VCd3 in I4/mmm, No. 139 was studied in PET-OMat-S (machine-learned potential) (remark: doubtful: it relaxed to a cell whose proportions differ from the given one's by over 8%), where its ΔEf equals 0.3 eV per atom.